1. BaMgS2 (Pmmn): PET-OMat-S (machine-learned potential) wavenumber of the lowest-lying optical phonon at the Brillouin zone centre (negative if imaginary) 55.30 cm-1
2. ZrTa2WC4 (R3m): PBEsol D(E) averaged from about 0.2 eV below to about 0.2 eV above E_F 0.312 states/eV per atom, G_VRH 215.2 GPa, polycrystalline Young's modulus (Hill) 529.4 GPa, second-order elastic constant C11 597.0 GPa, second-order elastic constant C12 171.7 GPa, second-order elastic constant C13 210.4 GPa
3. V4O9N (P1), pair arrangement: intermediate: revTPSS calculated max. energy gap near E_F 1.012 eV, calculated HOMO-LUMO gap 0.698 eV
4. LaCoC2 (Amm2): LDA D(E) averaged from about 0.4 eV below to about 0.4 eV above E_F 0.462 states/eV per atom